Computed values

1. 2H-CrSe₂: r2SCAN+rVV10 effective mass of electrons in the (001) plane 0.99 m0, electron effective mass along [001] 3.4 m0